amorphous HfO₂ surface bearing 6.7 OH groups per nm², H2O adsorbed on a full inhibitor layer of aniline (bound by aniline + OH* → C6H6N* + H2O; 4.2 per nm²), cell footprint 1.19 nm² | transition-state theory on optB88-vdW//r²SCAN+rVV10 (remark: r2SCAN+rVV10 missed its lab check on layers' densities and losses; one patch of a glass that a learned potential made) | Arrhenius activation energy of molecular desorption (250 °C): 0.84 eV | log10 of the rate constant of molecular desorption in s⁻¹ (150 °C): 6.2 | log10 of the rate constant of molecular desorption in s⁻¹ (250 °C): 8.1 | log10 of the rate constant of molecular desorption in s⁻¹ (350 °C): 9.4 | log10 of the rate constant of molecular desorption in s⁻¹ (450 °C): 10.3